With DFT-PBEsol, we obtain for the (100) face of ZrO2 in No. 137 (7.2 Å thick layer) a valence band maximum below the vacuum level of 6.08 eV.